Crystal & Space group & System & Theory & Remark & Result \\
\hline
Ni & Fm-3m & freestanding 1.2-nm-thick (111)-oriented thin film, 6 atomic layers, 300 K, current along [1-21] & GGA-PBEsol & not checked against measurements & ballistic conductance per unit width at E − EF = -0.2 eV 24.6 G₀/nm; ballistic conductance per unit width at E − EF = -0.1 eV 24.2 G₀/nm; ballistic conductance per unit width at E − EF = +0.1 eV 25.1 G₀/nm; ballistic conductance per unit width at E − EF = +0.2 eV 22.5 G₀/nm \\
(0001) surface of β-Si3N4 covered with NH2 (6.0 nm⁻²) and NH (6.0 nm⁻²) & - & reaction N-Zr(NMe2)3* + N2H4 → N-Zr(NMe2)2(NHNH2)* + HNMe2 (co-reactant's ligand exchange; following N-H* + Zr(NMe2)4 → N-Zr(NMe2)3* + HNMe2; the grafted Zr is bonded to one NH and one NH2 of the surface), 1.50 nm² cell & HSE06-D3(BJ)//r2SCAN+rVV10 with a ωB97M-V cluster correction & r2SCAN+rVV10 missed its lab check on barriers & intrinsic activation energy (adsorbed state to transition state) 1.21 eV; energy of the transition state with respect to the infinitely separated reactants 0.35 eV; reverse activation energy relative to the adsorbed products 0.54 eV \\
amorphous In-Ga-Zn oxide (In:Ga:Zn = 4:1:1) & - & Zn atom (neighbours O at 2.00, 2.02, 2.08, 2.12 and 2.13 Å; nearest metal In at 3.02 Å), defect-free, quenched sample 7 & r²SCAN & not checked against measurements; a learned potential made the glass & initial-state ΔBE(Zn 1s) vs. the Zn mean in the defect-free film -0.39 eV \\
(Ga, F) co-substituted perovskite BaZrO3 (1 Ga on Zr sites and 1 F on O sites per 8 formula units) & - & lowest arrangement found, stress-free, space group P1, pseudocubic axes a ≤ b ≤ c, single domain at 0 K and fixed strain & GGA-PBEsol & not checked against measurements; functionals disagree on whether it's polar; the cell is polar, so this may be a frozen ferroelectric's response; its symmetry isn't settled & large-signal εr (E ∥ c, ±1 MV/cm) 50.5; P_ind (1 MV/cm, c axis, stiffer polarity) 4.35 μC/cm²; dielectric energy density at 1 MV/cm along the stiffer of the ±c directions 2.18 J/cm³; electric polarisation induced by a 1 MV/cm field in the more polarisable sense of the c axis 4.41 μC/cm²; capacitive energy density at a c-axis field of 1 MV/cm (dielectrically softer polarity) 2.21 J/cm³ \\
surface reaction CH3CH2I(ads) → CH2CH2I(ads) + H(ads) on Cp-covered Rh(111) (1.9 Cp nm⁻²) & - & 1.57 nm² cell & RPBE//rev-vdW-DF2 & an adsorbed state may be short-lived; only an estimate, as no saddle converged; further bonds break past the saddle & reverse activation barrier from the separately adsorbed products 0.75 eV \\
InP & - & Ni_i center, charge +1, 1 unpaired electron, no free-carrier scattering, 1e20 defects/cm³ & PBEsol (partly with r2SCAN force constants) + T-matrix and Boltzmann transport & the same calculation in r2SCAN missed its lab check on dopants that give free carriers; the defect's scattering is probably a little low; leaves out scattering by the defect's spin or reorientation; from a small supercell, whose images affect the defect strongly; sensitive to a small gap between the defect's levels & lattice thermal conductivity at 300 K with a boundary scattering length of 20 nm 3.31 W/(m K); lattice thermal conductivity at 300 K with a boundary scattering length of 100 nm 6.51 W/(m K); lattice thermal conductivity at 300 K with a boundary scattering length of 1000 nm 11.9 W/(m K) \\
rhombohedral perovskite AlLaO3 & - & (Mg_Al + N_O) complex, charge +4, C1 symmetry, local vibrational mode: the 2nd highest of 4 found about its light atoms, mainly a stretch of O-N & RPBE at r2SCAN's lattice & its lab check passed, but had no case like this & harmonic frequency 1038 1/cm \\
the first transition state in the aqueous cleavage of the Ge-O bond of Ge(OGeH3)(OH)2-OGeH3 (a cluster model of GeO2) by OH⁻ & - & 3 further explicit waters, etchant at 1 mol/L, associative path; at this point: Ge-O forms and H transfer & ωB97M-V/SMD//B3LYP-D4 & - & Wiberg bond index of the Ge–O bond to the leaving group 0.71; IAO charge on the central Ge atom 1.70 e; intrinsic atomic orbital (IAO) charge of the departing oxygen -0.93 e; Wiberg index for the partially formed Ge-O bond 0.24 \\
amorphous Ti54Al36N10 (a-Ti54Al36N10) & - & melt-quenched & GGA-PBEsol & a learned potential made the glass & minimum N–N nearest-neighbour separation 2.59 Å; shortest N–Al distance 1.90 Å; shortest N–Ti distance 1.96 Å; minimum Al–Al nearest-neighbour separation 2.45 Å; shortest Al–Ti distance 2.47 Å; minimum Ti–Ti nearest-neighbour separation 2.44 Å \\
Os & P63/mmc & freestanding 0.65-nm-thick (0001)-oriented thin film, 3 atomic layers, with 7.7 Cl atoms/nm² adsorbed in an ordered layer on the top face & r²SCAN & - & optimized spacing between layers 1 and 2, counted from the top surface 2.064 Å; optimized spacing between layers 2 and 3, counted from the top surface 2.091 Å \\
amorphous phase of In-Ga-Zn-O with 1:2:1 cation stoichiometry & - & Ga atom (bonded to 4 O; 3.63 Å from the defect) at an O vacancy (charge +2; the missing O was bonded to 2 In, 1 Ga and 1 Zn; nearest metals Ga at 2.1 Å, In at 2.3 Å, Zn at 2.6 Å, In at 3.1 Å and Zn at 3.3 Å) & LAK on r2SCAN geometries & such values missed their lab check; a learned potential made the glass & C_Q (e²qQ/h) of ⁷¹Ga -16.5 MHz \\
7.2 O per nm² adsorbed on fully H-capped Ge(111) (one H on every topmost Ge) & - & removal of one surface atom as Ge(g), 1.25 nm² cell & rev-vdW-DF2//r2SCAN+rVV10 & not checked against measurements; an upper bound & energy of removal at the most favourable site found, using surface ligands where any are needed 5.13 eV \\